r²SCAN+D3(BJ)-ATM run on SrZn2F6 [P-31m], (11-20) surface, film thickness 8.0 Å finished: VBM depth below vacuum = 8.0 eV
r²SCAN+D4 run on SrBiSe2F [P4/nmm], isolated sheet, 1-layer slab finished: electron affinity = 4.4 eV
PBEsol+DMFT run on SrCo2Ga9 [P6/mmm], Pd at the Co position, substituted fraction x = 1/4 finished: largest long-lived d-shell local moment in the paramagnetic state = 0.091 μ_B, largest instantaneous d-electron local moment = 1.355 μ_B
HSEsol run on CsPb2Cl5 [Immm], (100) surface, film thickness 4.3 Å finished: electron affinity = 2.4 eV
r2SCAN run on PtPd3P [C2/m] finished: lattice constant a = 7.810 Å, b = 7.866 Å, c lattice constant = 5.307 Å, ρ = 11.95 g/cm3, mean NN distance = 2.388 Å, lattice angle β of the conventional cell = 111.7 °
EAM (force field) run on Pd2Ag2Al [I4/mmm] (remark: doubtful: it relaxed to a cell whose proportions differ from the given one's by over 8%) finished: elastic stiffness constant C44 = 52.95 GPa, Voigt-Reuss-Hill Poisson ratio ν_VRH = 0.358, polycrystalline longitudinal sound velocity = 4.334 km s⁻¹, isotropic aggregate VS = 2.040 km s⁻¹, θD^el = 271.7 K
r2SCAN run on MgGaAlSe2TeS [P1] finished: theoretical band gap Eg = 2.4 eV
r2SCAN run on MnRhCoGa [F-43m] finished: electronic DOS in a window of about ±0.4 eV centered on the Fermi energy = 0.683 states/eV per atom, spin polarisation of the electronic states near the Fermi level = -0.09 %, max. atomic spin moment ms = 3.495 μ_B
r2SCAN run on Ba2Zn3In4Ga [C222], Sn at the In position (site 2 of 3), substituted fraction x = 1/12 finished: electronic DOS in a window of about ±0.4 eV centered on the Fermi energy = 0.362 states/eV per atom
HSE06 run on Ga5PAs3Sb [R3m], Si substituting for As (site 1 of 3), 1 in 12 finished: theoretical largest energy gap near the Fermi level = 0.413 eV, theoretical energy gap between occupied and unoccupied states = 0.000 eV
HSE06 run on CdS [R3m], (11-20) surface, film thickness 4.1 Å finished: theoretical band gap Eg = 3.2 eV; vs observed: bulk CdS (greenockite, P63mc): band gap = 2.4 eV
r2SCAN run on Sr3CoZnO6 [R-3c], Al at the Zn position, substituted fraction x = 1/4 finished: lattice constant a = 9.512 Å, c lattice constant = 10.70 Å, average distance from the dopant site to its 6 nearest neighbors = 1.984 Å, volumetric strain based on volume per atom = -0.790 %
AM05 run on Sc2PbZrO6 [R3], Hf at the Sc position (site 2 of 2), substituted fraction x = 1/8 finished: theoretical largest energy gap near the Fermi level = 3.095 eV, theoretical energy gap between occupied and unoccupied states = 0.000 eV
SOGGA run on CdNiC2O6 [R-3], neutral missing C atom, simulation box of 40 atoms finished: total magnetization of the cell = 8.014 μ_B, max. atomic spin moment ms = 1.592 μ_B
OFR2 run on SrAuSbSe3 [P21/m], La substituting for Sr, 1 in 4 finished: electronic DOS in a window of about ±0.4 eV centered on the Fermi energy = 0.173 states/eV per atom
HSEsol+SOC run on BaInP [P4/nmm], (110) surface, film thickness 9.6 Å finished: electron work function = 3.6 eV